{"formula": "Sr8Pd23PtO32", "sg": "I-4m2, No. 119", "xc": "r²SCAN", "ΔH_f [eV/atom]": -1.31}
{"formula": "ordered In1.5Al0.5O3", "sg": "R-3, No. 148", "xc": "HSE", "ΔH_f [eV/atom]": -1.99}
{"formula": "chalcopyrite magnesium germanium arsenide", "xc": "GGA-PBEsol", "ΔH_f [eV/atom]": -0.23}
{"formula": "Li5Mn9TiO20", "sg": "P-1, No. 2", "xc": "r2SCAN+U", "ΔH_f [eV/atom]": -2.18}
{"formula": "AgPN2", "sg": "I-42d, No. 122", "xc": "r²SCAN", "ΔH_f [eV/atom]": -0.17}
{"formula": "Mg2In2Te5", "sg": "P-3m1, No. 164", "xc": "HSE", "ΔH_f [eV/atom]": -0.69}
{"formula": "ScFeCo2", "sg": "R-3m, No. 166", "xc": "r²SCAN", "ΔH_f [eV/atom]": -0.23}
{"formula": "Pb3TiO5", "sg": "P4mm, No. 99", "xc": "r²SCAN", "ΔH_f [eV/atom]": -1.86}
{"formula": "YTa3O9", "sg": "P2_1/m, No. 11", "xc": "r²SCAN", "ΔH_f [eV/atom]": -3.31}
{"formula": "ordered Sr0.8Ca0.2O", "sg": "R-3m, No. 166", "xc": "HSE", "ΔH_f [eV/atom]": -2.79}
{"formula": "SrZn7Hf8F48", "sg": "R-3, No. 148", "case": "spin polarization neglected", "xc": "PBE0", "ΔH_f [eV/atom]": -3.50}
{"formula": "kesterite copper magnesium tin selenide", "xc": "HSE", "ΔH_f [eV/atom]": -0.65}
{"formula": "VAs", "sg": "P63/mmc", "case": "no spin", "xc": "r²SCAN", "ΔH_f [eV/atom]": -0.53}
{"formula": "MgPt2Ga2", "sg": "P-3m1", "xc": "r²SCAN", "ΔH_f [eV/atom]": -0.75}
{"formula": "Mg31CrO32", "sg": "P4/mmm, No. 123", "xc": "r2SCAN0", "ΔH_f [eV/atom]": -2.98}
{"formula": "FeCoSn4", "sg": "I422", "xc": "r²SCAN", "ΔH_f [eV/atom]": 0.14}
{"formula": "ZrPt8", "sg": "I4/mmm", "xc": "r²SCAN", "ΔH_f [eV/atom]": -0.54}
{"formula": "Sc5Rh2", "sg": "C2/c, No. 15", "xc": "r²SCAN", "ΔH_f [eV/atom]": -0.62}
{"formula": "La2C2Te", "sg": "C2/c", "xc": "r2SCAN+rVV10", "ΔH_f [eV/atom]": -0.99}
{"formula": "Co3Al3Si4", "sg": "Im-3m, No. 229", "xc": "GGA-PBEsol", "ΔH_f [eV/atom]": -0.53}
{"formula": "CsLaCdSe3", "sg": "Cmcm", "xc": "HSE", "ΔH_f [eV/atom]": -1.60}
{"formula": "Ag2GeS3", "sg": "Cc", "xc": "r2SCAN+rVV10", "ΔH_f [eV/atom]": -0.29, "experiment": "Ag2GeS3 (Cmc21): formation enthalpy = -198 kJ/mol (298 K, EMF)"}
{"formula": "In2AsTe3", "sg": "Immm, No. 71", "xc": "r2SCAN+rVV10", "ΔH_f [eV/atom]": -0.20}
{"formula": "SrPd2Zn2", "sg": "I4/mmm, No. 139", "xc": "r2SCAN+rVV10", "ΔH_f [eV/atom]": -0.57}
{"formula": "zinc-blende AlAs", "sg": "F-43m", "case": "no spin", "xc": "r2SCAN+rVV10", "ΔH_f [eV/atom]": -0.61, "experiment": "AlAs (F-43m): formation enthalpy = -29 kcal/mol"}
{"formula": "SrNi2Pt3", "sg": "P6/mmm, No. 191", "xc": "r²SCAN", "ΔH_f [eV/atom]": -0.51}
{"formula": "SrAlSiN3", "sg": "Cc, No. 9", "xc": "r²SCAN", "ΔH_f [eV/atom]": -1.47}
{"formula": "Hf12Sn3TaO32", "sg": "P1, No. 1", "xc": "r2SCAN0", "ΔH_f [eV/atom]": -3.39}
{"formula": "Ba2Mg(PO4)2", "sg": "P2_1/c, No. 14", "xc": "r²SCAN", "ΔH_f [eV/atom]": -3.06}
{"formula": "Mg4Mo2O9", "sg": "P-3c1, No. 165", "xc": "r²SCAN", "ΔH_f [eV/atom]": -2.54}
{"formula": "Ca2SnO4", "sg": "P4122", "xc": "HSE", "ΔH_f [eV/atom]": -2.50}
{"formula": "Hf8O15", "sg": "P1", "case": "no spin", "xc": "r²SCAN", "ΔH_f [eV/atom]": -3.67}